First-principles data

| Compound | Symmetry | System | Functional | Calculated band gap [eV] |
|---|---|---|---|---|
| cubic FeCaSrRaS6 | #216 | spins antiparallel between neighbouring (001) planes | HSE06 hybrid DFT | 0.00 |